Compound & Symmetry & Case & Theory & Remark & Result \\
\hline
CdHgBr4 & P-4m2 & under +2% of biaxial strain in the (001) plane & hybrid DFT (HSE06) & - & calculated widest gap near the Fermi level 2.645 eV; calculated gap between filled and empty levels 2.645 eV \\
GaAlB2N4 & P3m1 & Zn_Ga, 1 of 4 replaced & DFT-PBE & doubtful & calculated widest gap near the Fermi level 3.393 eV \\
YScSi2O7 & C2 & - & HSEsol & - & calculated widest gap near the Fermi level 6.609 eV; calculated gap between filled and empty levels 6.609 eV \\
PbClI & Pnma & - & DFT-PBE & - & calculated widest gap near the Fermi level 2.844 eV; calculated gap between filled and empty levels 2.844 eV \\